compound & space group & system & theory & remark & net spin on the atom (in its Voronoi cell) [electrons] \\
\hline
monoclinic HfO2 & P21/c & Ca on Hf's site next to Ta on Hf's site, charge 0, spin 1/2, about C1 symmetry, nucleus: Hf with 7 O at 1.97 to 2.38 Å, 2.11 Å from the atom with the most spin & r²SCAN on HSE06 geometries & this charge is never the stable one & -0.011 \\